Relaxed structures from a DFT study of Sn at the coincidence interface of Rh(111) with Ta-terminated WC-type TaN(0001)

They can include metastable forms and reference structures, such as a clean host or a free molecule. Learned potentials proposed many of the starting structures, and made any amorphous part.

A periodic cell (N39Rh95SnTa52), relaxed in r2SCAN with the first 42 atoms held:
187
Lattice="10.7495 0 0 -5.3747 9.3093 0 -5.3747 3.1031 24.1894" pbc="T T T"
Rh 2.995 0.157 0.047
Rh 0.379 0.377 0.047
Rh -3.879 7.311 0.047
N 0.799 2.875 20.367
N 3.673 3.554 20.371
N -4.192 4.278 20.402
N -1.276 5.026 20.371
N 1.623 5.718 20.35
N -6.252 6.426 20.367
N -3.349 7.147 20.393
N -0.427 7.853 20.367
N 2.473 8.575 20.371
N -5.403 9.31 20.393
N -2.502 10.007 20.393
N 0.404 10.711 20.402
N -7.465 11.475 20.402
Ta 0.372 4.586 21.834
Ta 3.23 5.201 21.834
Ta 1.268 7.368 21.834
Ta -3.751 8.821 21.839
Ta 5.277 3.033 21.867
Ta -2.529 3.896 21.867
Ta -4.65 5.93 21.858
Ta -1.665 6.715 21.858
Ta -6.618 8.068 21.858
Ta -0.798 9.489 21.858
Ta -8.628 10.225 21.867
Ta -5.806 11.045 21.858
Ta -2.97 11.681 21.858
Rh 0.361 3.271 24.041
Rh 3.103 3.512 24.026
Rh -1.027 5.54 24.026
Rh 1.623 5.718 23.971
Rh -6.376 5.848 24.041
Rh 0.135 8.035 24.041
Rh -7.955 8.103 24.026
Rh -5.049 8.054 24.039
Rh -2.438 8.081 24.039
Rh -3.767 10.329 24.039
Rh -3.614 5.725 24.094
Rh -6.501 10.251 24.094
Rh -1.139 10.488 24.094
Rh 5.683 1.815 2.127
Rh 8.351 1.876 2.127
Rh 4.304 4.123 2.127
Rh -1.097 4.196 2.129
Rh 1.636 4.168 2.119
Rh 6.965 4.156 2.127
Rh 0.275 6.485 2.119
Rh 2.962 6.504 2.119
Rh 1.667 8.837 2.127
Rh 3.003 1.797 2.162
Rh 0.29 1.901 2.169
Rh -2.461 6.486 2.163
Rh 5.597 6.473 2.17
Rh -3.75 8.822 2.239
Rh -1.015 8.783 2.171
Rh 4.332 8.874 2.162
Rh -1.07 1.093 4.318
Rh 4.337 1.056 4.318
Rh 7.012 1.058 4.316
Rh -2.409 3.408 4.317
Rh 0.285 3.417 4.332
Rh 2.959 3.391 4.332
Rh 5.642 3.383 4.316
Rh -3.773 5.701 4.318
Rh -1.06 5.727 4.333
Rh 1.624 5.719 4.319
Rh 4.287 5.71 4.333
Rh 0.3 8.03 4.332
Rh 2.972 8.041 4.332
Rh 1.626 1.078 4.361
Rh -5.107 8.042 4.361
Rh -2.397 8.039 4.362
Rh -1.071 2.613 6.502
Rh 1.605 2.629 6.537
Rh 4.296 2.629 6.499
Rh 6.997 2.617 6.482
Rh -2.392 4.95 6.499
Rh 2.957 4.947 6.545
Rh 5.659 4.94 6.502
Rh 0.285 4.95 6.546
Rh 4.306 7.249 6.536
Rh -3.743 7.251 6.498
Rh -1.045 7.281 6.536
Rh 1.625 7.263 6.546
Rh -5.119 9.601 6.497
Rh -2.396 9.617 6.498
Rh 0.279 9.607 6.502
Rh 2.962 9.581 6.499
Rh 0.231 1.844 8.724
Rh 8.326 1.789 8.652
Rh 2.951 1.897 8.713
Rh 5.614 1.881 8.652
Rh -1.041 4.148 8.711
Rh 4.317 4.2 8.712
Rh 7.05 4.182 8.652
Rh -2.351 6.479 8.712
Rh 5.677 6.455 8.723
Rh 1.592 8.814 8.712
Rh 4.268 8.784 8.712
Rh -1.04 8.862 8.724
Rh 1.621 4.166 8.766
Rh 0.279 6.5 8.768
Rh 2.97 6.496 8.766
Sn -3.753 8.823 8.771
Rh -2.368 3.292 10.817
Rh 5.724 3.479 10.819
Rh 1.516 10.394 10.817
Rh 0.339 3.327 11.024
Rh 3.052 3.509 11.038
Rh -1.005 5.59 11.037
Rh -3.619 5.688 10.968
Rh 4.337 5.805 11.024
Rh 0.194 8.033 11.025
Rh 2.825 8.063 11.037
Rh -6.534 10.279 10.968
Rh -1.099 10.507 10.969
Rh 1.624 5.721 11.123
Rh -5.089 8.014 11.073
Rh -2.382 8.07 11.073
Rh -3.782 10.386 11.075
Ta -0.438 1.732 13.213
Ta 2.41 2.379 13.226
Ta 5.288 3.034 13.199
Ta -2.533 3.888 13.199
Ta -4.643 5.925 13.213
Ta -1.663 6.708 13.225
Ta 4.123 8.068 13.225
Ta -3.752 8.821 13.221
Ta -0.8 9.497 13.213
Ta 2.116 10.233 13.198
Ta 0.371 4.584 13.251
Ta 3.233 5.199 13.251
Ta 1.268 7.371 13.251
N -2.088 2.162 14.672
N 0.801 2.875 14.707
N 3.677 3.555 14.705
N -4.19 4.282 14.673
N -1.276 5.022 14.705
N 1.624 5.718 14.729
N 4.498 6.428 14.707
N -3.349 7.148 14.675
N -0.427 7.853 14.706
N 2.471 8.578 14.705
N -5.401 9.31 14.675
N -2.503 10.006 14.675
N 0.4 10.71 14.672
Ta 2.453 2.37 16.103
Ta 5.344 3.084 16.094
Ta -2.518 3.813 16.093
Ta 0.379 4.529 16.112
Ta 3.276 5.235 16.112
Ta -4.587 5.954 16.098
Ta -1.69 6.674 16.103
Ta 1.216 7.391 16.112
Ta -6.641 8.11 16.103
Ta -3.751 8.821 16.095
Ta -0.85 9.532 16.098
Ta 2.045 10.258 16.093
Ta -5.817 10.979 16.098
N 0.797 2.853 17.538
N 3.695 3.558 17.538
N -4.17 4.282 17.536
N -1.283 5.004 17.538
N 1.623 5.718 17.539
N -6.231 6.435 17.538
N -3.345 7.149 17.535
N -0.445 7.867 17.538
N 2.458 8.592 17.538
N -5.402 9.305 17.536
N -2.507 10.01 17.536
N 0.39 10.728 17.536
N -7.473 11.454 17.536
Ta 5.344 3.083 18.979
Ta -2.519 3.814 18.979
Ta 0.379 4.529 18.966
Ta 3.276 5.235 18.966
Ta -4.587 5.953 18.975
Ta -1.691 6.674 18.973
Ta 1.216 7.39 18.966
Ta -6.641 8.11 18.973
Ta -3.751 8.821 18.974
Ta -0.85 9.532 18.975
Ta -8.704 10.258 18.979
Ta -5.817 10.979 18.975
Ta -2.922 11.679 18.973

A periodic cell (N39Rh95SnTa52), relaxed in r2SCAN with the first 42 atoms held:
187
Lattice="10.7495 0 0 -5.3747 9.3093 0 -5.3747 3.1031 24.1894" pbc="T T T"
Rh 2.995 0.157 0.047
Rh 0.379 0.377 0.047
Rh -3.879 7.311 0.047
N 0.799 2.875 20.367
N 3.673 3.554 20.371
N -4.192 4.278 20.402
N -1.276 5.026 20.371
N 1.623 5.718 20.35
N -6.252 6.426 20.367
N -3.349 7.147 20.393
N -0.427 7.853 20.367
N 2.473 8.575 20.371
N -5.403 9.31 20.393
N -2.502 10.007 20.393
N 0.404 10.711 20.402
N -7.465 11.475 20.402
Ta 0.372 4.586 21.834
Ta 3.23 5.201 21.834
Ta 1.268 7.368 21.834
Ta -3.751 8.821 21.839
Ta 5.277 3.033 21.867
Ta -2.529 3.896 21.867
Ta -4.65 5.93 21.858
Ta -1.665 6.715 21.858
Ta -6.618 8.068 21.858
Ta -0.798 9.489 21.858
Ta -8.628 10.225 21.867
Ta -5.806 11.045 21.858
Ta -2.97 11.681 21.858
Rh 0.361 3.271 24.041
Rh 3.103 3.512 24.026
Rh -1.027 5.54 24.026
Rh 1.623 5.718 23.971
Rh -6.376 5.848 24.041
Rh 0.135 8.035 24.041
Rh -7.955 8.103 24.026
Rh -5.049 8.054 24.039
Rh -2.438 8.081 24.039
Rh -3.767 10.329 24.039
Rh -3.614 5.725 24.094
Rh -6.501 10.251 24.094
Rh -1.139 10.488 24.094
Rh 5.688 1.835 2.13
Rh 8.353 1.893 2.124
Rh 4.31 4.142 2.127
Rh -1.097 4.211 2.125
Rh 1.642 4.18 2.117
Rh 6.965 4.173 2.127
Rh 0.278 6.505 2.119
Rh 2.967 6.523 2.119
Rh 1.671 8.858 2.125
Rh 3.007 1.811 2.163
Rh 0.293 1.91 2.172
Rh -2.463 6.505 2.168
Rh 5.602 6.491 2.177
Rh -3.75 8.839 2.242
Rh -1.015 8.805 2.172
Rh 4.335 8.891 2.166
Rh -1.053 1.108 4.341
Rh 4.327 1.077 4.335
Rh 7.018 1.086 4.311
Rh -2.393 3.442 4.297
Rh 0.289 3.442 4.329
Rh 2.951 3.425 4.311
Rh 5.646 3.412 4.314
Rh -3.766 5.744 4.345
Rh 1.63 5.746 4.32
Rh 4.293 5.736 4.337
Rh -1.052 5.753 4.328
Rh 0.305 8.046 4.311
Rh 2.976 8.068 4.332
Rh 1.631 1.101 4.371
Rh -5.103 8.07 4.374
Rh -2.395 8.067 4.373
Rh 7.024 2.663 6.449
Rh -1.059 2.655 6.499
Rh 1.612 2.669 6.533
Rh 4.283 2.677 6.481
Rh -2.374 4.986 6.496
Rh 0.3 4.986 6.542
Rh 2.962 4.982 6.545
Rh 5.662 4.977 6.517
Rh -3.736 7.302 6.537
Rh -1.032 7.312 6.526
Rh 1.627 7.298 6.539
Rh 4.307 7.282 6.545
Rh -5.099 9.626 6.537
Rh -2.402 9.645 6.537
Rh 0.293 9.615 6.473
Rh 2.968 9.613 6.508
Rh 8.374 1.84 8.649
Rh 0.254 1.84 8.735
Rh 2.881 1.891 8.715
Sn 5.613 1.944 8.677
Rh -1.025 4.186 8.691
Rh -3.668 4.278 8.663
Rh 4.299 4.298 8.733
Rh -5.039 6.546 8.741
Rh -2.357 6.567 8.706
Rh 1.614 8.833 8.718
Rh 4.316 8.829 8.719
Rh -3.746 8.864 8.722
Rh -1.096 8.88 8.728
Rh 1.636 4.206 8.768
Rh 0.281 6.545 8.759
Rh 2.961 6.558 8.773
Rh -2.36 3.365 10.796
Rh 5.746 3.642 10.923
Rh 1.509 10.497 10.89
Rh 0.343 3.361 11.007
Rh 3.064 3.568 11.043
Rh -0.977 5.643 11.008
Rh -3.579 5.789 10.961
Rh 4.325 5.911 11.042
Rh -5.058 8.083 11.01
Rh 0.195 8.106 11.019
Rh -2.391 8.153 11.029
Rh -6.544 10.325 10.967
Rh -3.795 10.404 11.026
Rh -1.126 10.566 11.028
Rh 1.634 5.769 11.118
Rh 2.805 8.134 11.055
Ta -0.428 1.722 13.209
Ta 2.409 2.362 13.214
Ta 5.287 2.994 13.224
Ta -2.542 3.855 13.193
Ta 0.367 4.58 13.241
Ta 3.231 5.185 13.248
Ta -4.657 5.892 13.201
Ta -1.685 6.69 13.209
Ta 1.266 7.364 13.248
Ta 4.142 8.047 13.217
Ta -3.755 8.806 13.211
Ta -0.812 9.469 13.223
Ta 2.123 10.19 13.221
N -2.089 2.142 14.673
N 0.8 2.865 14.701
N 3.679 3.54 14.707
N -4.196 4.259 14.672
N -1.281 5.01 14.694
N 1.623 5.708 14.723
N 4.5 6.412 14.705
N -3.355 7.132 14.667
N -0.432 7.838 14.705
N 2.473 8.556 14.71
N -5.401 9.296 14.673
N -2.507 9.995 14.672
N 0.401 10.686 14.684
Ta 2.451 2.361 16.099
Ta 5.343 3.07 16.101
Ta -2.519 3.8 16.091
Ta 0.378 4.518 16.107
Ta 3.276 5.223 16.111
Ta -4.588 5.941 16.094
Ta -1.694 6.661 16.096
Ta 1.214 7.377 16.111
Ta -6.641 8.097 16.101
Ta -3.753 8.81 16.09
Ta -0.852 9.518 16.101
Ta 2.046 10.243 16.1
Ta -5.817 10.968 16.096
N 0.796 2.846 17.535
N 3.693 3.55 17.538
N -4.17 4.274 17.536
N -1.284 4.996 17.534
N 1.622 5.71 17.538
N -6.231 6.426 17.536
N -3.345 7.141 17.532
N -0.446 7.857 17.536
N 2.459 8.582 17.539
N -5.402 9.297 17.534
N -2.509 10.002 17.534
N 0.389 10.718 17.54
N -7.472 11.447 17.537
Ta 5.344 3.079 18.981
Ta -2.519 3.81 18.978
Ta 0.378 4.525 18.965
Ta 3.275 5.231 18.966
Ta -4.587 5.949 18.974
Ta -1.691 6.67 18.971
Ta 1.215 7.386 18.966
Ta -6.641 8.105 18.973
Ta -3.752 8.817 18.972
Ta -0.851 9.527 18.975
Ta -8.704 10.253 18.981
Ta -5.817 10.975 18.974
Ta -2.923 11.675 18.972

A periodic cell (N39Rh95SnTa52), relaxed in r2SCAN with the first 42 atoms held:
187
Lattice="10.7495 0 0 -5.3747 9.3093 0 -5.3747 3.1031 24.1894" pbc="T T T"
Rh 2.995 0.157 0.047
Rh 0.379 0.377 0.047
Rh -3.879 7.311 0.047
N 0.799 2.875 20.367
N 3.673 3.554 20.371
N -4.192 4.278 20.402
N -1.276 5.026 20.371
N 1.623 5.718 20.35
N -6.252 6.426 20.367
N -3.349 7.147 20.393
N -0.427 7.853 20.367
N 2.473 8.575 20.371
N -5.403 9.31 20.393
N -2.502 10.007 20.393
N 0.404 10.711 20.402
N -7.465 11.475 20.402
Ta 0.372 4.586 21.834
Ta 3.23 5.201 21.834
Ta 1.268 7.368 21.834
Ta -3.751 8.821 21.839
Ta 5.277 3.033 21.867
Ta -2.529 3.896 21.867
Ta -4.65 5.93 21.858
Ta -1.665 6.715 21.858
Ta -6.618 8.068 21.858
Ta -0.798 9.489 21.858
Ta -8.628 10.225 21.867
Ta -5.806 11.045 21.858
Ta -2.97 11.681 21.858
Rh 0.361 3.271 24.041
Rh 3.103 3.512 24.026
Rh -1.027 5.54 24.026
Rh 1.623 5.718 23.971
Rh -6.376 5.848 24.041
Rh 0.135 8.035 24.041
Rh -7.955 8.103 24.026
Rh -5.049 8.054 24.039
Rh -2.438 8.081 24.039
Rh -3.767 10.329 24.039
Rh -3.614 5.725 24.094
Rh -6.501 10.251 24.094
Rh -1.139 10.488 24.094
Rh 5.671 1.824 2.126
Rh 8.334 1.885 2.124
Rh 4.291 4.131 2.126
Rh -1.113 4.2 2.124
Rh 1.621 4.173 2.116
Rh 6.948 4.163 2.122
Rh 0.262 6.491 2.114
Rh 2.949 6.513 2.118
Rh 1.653 8.846 2.128
Rh 2.989 1.802 2.166
Rh 0.272 1.904 2.168
Rh -2.477 6.492 2.162
Rh 5.585 6.482 2.171
Rh -3.766 8.829 2.239
Rh -1.03 8.792 2.173
Rh 4.317 8.883 2.163
Rh -1.085 1.089 4.338
Rh 4.3 1.063 4.337
Rh 6.99 1.068 4.311
Rh -2.434 3.418 4.308
Rh 0.253 3.429 4.318
Rh 2.934 3.406 4.325
Rh 5.616 3.398 4.311
Rh -3.796 5.729 4.334
Rh -1.084 5.739 4.323
Rh 1.602 5.733 4.315
Rh 4.264 5.723 4.329
Rh 0.28 8.045 4.327
Rh 2.948 8.052 4.332
Rh 1.599 1.084 4.361
Rh -2.424 8.049 4.36
Rh -5.132 8.053 4.367
Rh -1.102 2.628 6.498
Rh 6.976 2.64 6.457
Rh 1.556 2.656 6.5
Rh 4.26 2.653 6.493
Rh -2.418 4.963 6.49
Rh 0.253 4.962 6.53
Rh 2.922 4.967 6.543
Rh 5.624 4.962 6.505
Rh -3.773 7.282 6.526
Rh -1.07 7.277 6.503
Rh 1.592 7.28 6.547
Rh 4.272 7.265 6.539
Rh -5.139 9.605 6.526
Rh -2.441 9.623 6.513
Rh 0.252 9.622 6.5
Rh 2.928 9.59 6.513
Rh 2.86 1.903 8.637
Rh 5.616 1.932 8.611
Rh 7.014 4.209 8.642
Rh 0.199 1.821 8.707
Rh 8.274 1.808 8.658
Rh -1.084 4.152 8.699
Rh 4.274 4.233 8.705
Rh -2.406 6.531 8.69
Rh 5.668 6.52 8.731
Rh -3.788 8.847 8.705
Rh -1.121 8.831 8.664
Rh 1.543 8.84 8.725
Rh 4.274 8.81 8.717
Rh 1.574 4.184 8.756
Rh 0.24 6.505 8.751
Rh 2.923 6.527 8.767
Rh -2.442 3.319 10.801
Sn -1.206 10.54 10.769
Rh 5.682 3.616 10.863
Rh -3.64 5.742 10.942
Rh 1.412 10.427 10.894
Rh 0.275 3.336 11.009
Rh 2.983 3.579 11.024
Rh -1.045 5.59 11.015
Rh 4.287 5.886 11.026
Rh -5.1 8.06 11.008
Rh -2.455 8.099 10.999
Rh -6.605 10.304 10.965
Rh -3.881 10.38 11.014
Rh 1.575 5.766 11.127
Rh 0.135 7.984 11.052
Rh 2.758 8.111 11.058
Ta -0.419 1.707 13.212
Ta 2.419 2.361 13.218
Ta 5.33 3.003 13.211
Ta -2.503 3.885 13.191
Ta 0.374 4.581 13.243
Ta 3.248 5.189 13.247
Ta -4.641 5.918 13.202
Ta -1.654 6.721 13.213
Ta -6.598 8.055 13.215
Ta -3.728 8.811 13.215
Ta 2.15 10.21 13.229
Ta 1.291 7.367 13.261
Ta -0.762 9.45 13.269
N -2.069 2.153 14.676
N 0.819 2.866 14.696
N 3.695 3.539 14.695
N -4.178 4.267 14.661
N -1.262 5.018 14.701
N 1.636 5.71 14.727
N 4.514 6.415 14.705
N -3.339 7.141 14.67
N -0.412 7.847 14.714
N 2.489 8.569 14.713
N -5.388 9.298 14.673
N -2.494 9.993 14.684
N 0.43 10.696 14.693
Ta 2.466 2.363 16.1
Ta 5.357 3.074 16.098
Ta -2.505 3.807 16.091
Ta 0.391 4.523 16.108
Ta 3.288 5.226 16.109
Ta -4.576 5.944 16.093
Ta -1.682 6.666 16.101
Ta 1.228 7.383 16.118
Ta -6.629 8.101 16.102
Ta -3.741 8.813 16.094
Ta -0.84 9.526 16.11
Ta 2.06 10.249 16.106
Ta -5.803 10.972 16.097
N 0.806 2.848 17.535
N 3.703 3.553 17.537
N -4.162 4.277 17.535
N -1.275 5 17.536
N 1.632 5.712 17.539
N -6.223 6.428 17.536
N -3.337 7.143 17.534
N -0.438 7.861 17.541
N 2.468 8.585 17.541
N -5.394 9.3 17.535
N -2.5 10.005 17.538
N 0.397 10.723 17.543
N -7.463 11.451 17.538
Ta 5.348 3.081 18.98
Ta -2.514 3.811 18.979
Ta 0.383 4.526 18.965
Ta 3.28 5.232 18.966
Ta -4.583 5.95 18.974
Ta -1.687 6.671 18.973
Ta 1.22 7.387 18.968
Ta -6.637 8.107 18.973
Ta -3.748 8.818 18.974
Ta -0.846 9.529 18.979
Ta -8.7 10.255 18.983
Ta -5.812 10.976 18.974
Ta -2.919 11.677 18.973

A slab (N39Rh96SnTa52, net moment 4.2 μB), relaxed in r2SCAN with the first 42 atoms held:
188
Lattice="10.7495 0 0 -5.3747 9.3093 0 0 0 34.85" pbc="T T F"
N 0.803 2.876 13.643
N 3.677 3.555 13.647
N -1.272 5.027 13.647
N 1.627 5.719 13.626
N 4.501 6.427 13.643
N -0.423 7.855 13.643
N 2.477 8.576 13.647
N 10.725 0.002 13.669
N 2.876 0.699 13.669
N 5.783 1.403 13.678
N 8.663 2.167 13.678
N 6.561 4.279 13.678
N -3.345 7.148 13.669
Ta 4.581 0.181 15.133
Ta 7.5 0.917 15.143
Ta -0.427 1.738 15.133
Ta 2.408 2.373 15.134
Ta 5.281 3.034 15.143
Ta 8.224 3.897 15.143
Ta 0.376 4.587 15.11
Ta 3.234 5.202 15.11
Ta 6.103 5.931 15.133
Ta -1.661 6.716 15.134
Ta 1.272 7.369 15.11
Ta 4.135 8.069 15.134
Ta -3.747 8.822 15.115
Rh 1.627 5.719 17.247
Rh 1.612 1.021 17.314
Rh 0.365 3.272 17.317
Rh 3.107 3.513 17.302
Rh -1.023 5.542 17.302
Rh 4.377 5.85 17.317
Rh 0.139 8.036 17.317
Rh -2.434 8.082 17.314
Rh 2.798 8.104 17.302
Rh 5.704 8.055 17.314
Rh 9.627 0.943 17.37
Rh 4.24 1.18 17.37
Rh 7.139 5.726 17.37
Rh 6.875 1.106 17.512
Rh 8.373 3.261 17.512
Rh 5.757 3.482 17.512
Sn 4.108 1.913 4.176
Ta 4.531 0.201 6.505
Ta 7.424 0.941 6.507
Ta -0.453 1.667 6.504
Ta 2.423 2.384 6.505
Ta 5.371 3.117 6.508
Ta 8.242 3.821 6.502
Ta 0.377 4.519 6.498
Ta 3.282 5.251 6.502
Ta 6.185 5.966 6.503
Ta -1.671 6.67 6.5
Ta 1.216 7.379 6.5
Ta 4.107 8.108 6.5
Ta -3.757 8.818 6.507
N 2.864 0.702 7.959
N 5.767 1.421 7.961
N 8.657 2.136 7.969
N 0.785 2.86 7.967
N 3.694 3.575 7.957
N 6.6 4.298 7.971
N -1.269 5.004 7.967
N 1.63 5.722 7.962
N 4.519 6.437 7.964
N -3.339 7.153 7.968
N -0.438 7.853 7.967
N 2.458 8.587 7.965
N 5.349 9.298 7.967
Ta 4.522 0.228 9.368
Ta 7.417 0.946 9.373
Ta -0.441 1.662 9.372
Ta 2.454 2.377 9.366
Ta 5.349 3.093 9.37
Ta 8.241 3.811 9.372
Ta 0.386 4.527 9.364
Ta 3.281 5.242 9.364
Ta 6.173 5.959 9.372
Ta -1.682 6.674 9.368
Ta 1.216 7.391 9.365
Ta 4.109 8.107 9.37
Ta -3.748 8.823 9.371
N 2.87 0.705 10.808
N 5.764 1.421 10.81
N 8.655 2.142 10.812
N 0.8 2.855 10.803
N 3.696 3.565 10.803
N 6.585 4.285 10.811
N -1.272 5.005 10.803
N 1.628 5.72 10.795
N 4.521 6.436 10.804
N -3.337 7.151 10.81
N -0.44 7.868 10.803
N 2.458 8.588 10.805
N 5.349 9.303 10.81
Ta 4.528 0.224 12.25
Ta 2.456 2.373 12.246
Ta 0.384 4.53 12.236
Ta 3.279 5.237 12.236
Ta -1.685 6.675 12.247
Ta 1.219 7.391 12.236
Ta 4.111 8.11 12.247
Ta 7.423 0.948 12.256
Ta -0.439 1.67 12.251
Ta 5.347 3.086 12.255
Ta 8.236 3.815 12.256
Ta 6.167 5.955 12.251
Ta -3.748 8.822 12.251
Rh 0.278 0.278 19.592
Rh 2.967 0.303 19.591
Rh 5.605 0.267 19.641
Rh 8.292 0.279 19.634
Rh -1.009 2.581 19.64
Rh 1.67 2.637 19.6
Rh 4.336 2.672 19.634
Rh -2.362 4.901 19.634
Rh 0.317 4.921 19.602
Rh 2.979 4.983 19.601
Rh 5.669 5.005 19.64
Rh -1.06 7.227 19.601
Rh -3.73 7.271 19.592
Rh 1.594 7.258 19.601
Rh 4.279 7.298 19.6
Rh 7.005 2.618 19.704
Rh 0.306 1.828 21.802
Rh 2.982 1.845 21.803
Rh 5.651 1.844 21.83
Rh 8.353 1.831 21.83
Rh -1.038 4.149 21.813
Rh 1.647 4.167 21.799
Rh 4.328 4.194 21.812
Rh 7.014 4.178 21.83
Rh -2.4 6.489 21.803
Rh 0.278 6.485 21.799
Rh 2.969 6.511 21.799
Rh 5.665 6.52 21.802
Rh -3.744 8.824 21.792
Rh -1.078 8.815 21.802
Rh 1.605 8.819 21.812
Rh 4.312 8.828 21.803
Rh 1.638 1.066 24.012
Rh 4.316 1.06 24.011
Rh 7.007 1.063 24.013
Rh 9.705 1.066 24.01
Rh 0.299 3.394 24.007
Rh 2.98 3.396 24.005
Rh 5.663 3.398 24.013
Rh 8.358 3.394 24.013
Rh -1.053 5.719 24.005
Rh 1.634 5.722 23.998
Rh 4.317 5.729 24.007
Rh 7.006 5.729 24.011
Rh -2.4 8.046 24.012
Rh 0.286 8.042 24.007
Rh 2.975 8.05 24.005
Rh 5.664 8.053 24.012
Rh 0.291 0.292 26.194
Rh 2.975 0.29 26.194
Rh 5.662 0.29 26.188
Rh 8.353 0.291 26.187
Rh -1.053 2.619 26.187
Rh 1.635 2.618 26.19
Rh 4.319 2.617 26.187
Rh 7.007 2.619 26.187
Rh -2.4 4.948 26.187
Rh 0.289 4.945 26.187
Rh 2.976 4.947 26.187
Rh 5.662 4.948 26.188
Rh -3.744 7.275 26.194
Rh -1.058 7.272 26.19
Rh 1.631 7.273 26.187
Rh 4.319 7.276 26.19
Rh 0.295 1.845 28.345
Rh 2.983 1.842 28.346
Rh 5.669 1.842 28.342
Rh 8.356 1.844 28.342
Rh -1.05 4.17 28.342
Rh 1.639 4.171 28.341
Rh 4.325 4.171 28.342
Rh 7.011 4.171 28.342
Rh -2.396 6.497 28.346
Rh 0.293 6.496 28.341
Rh 2.98 6.499 28.341
Rh 5.666 6.498 28.345
Rh -3.738 8.826 28.35
Rh -1.05 8.823 28.345
Rh 1.636 8.825 28.341
Rh 4.323 8.828 28.346
